DFT results

| Formula | System | Theory | Remark | Relative stability of substitutional B (energy above the lowest-energy B state there) [eV] | Excess energy of B on an interstitial site over the most favorable B configuration there [eV] |
|---|---|---|---|---|---|
| B diffusion along the Σ9 (114)[1-10] symmetric tilt grain boundary in bcc Mo | - | r2SCAN | this method missed its lab check | 1.30 | 0.00 |
| lateral B transport along the coincidence interface of the (111) face of Ir with the Si-terminated (111) face of 3C-SiC | 4:3 supercell match, relative rotation 30°, with the strain (1.9% and 1.9%) applied to SiC | r2SCAN | this method missed its lab check; an idealized interface | 1.15 | 0.00 |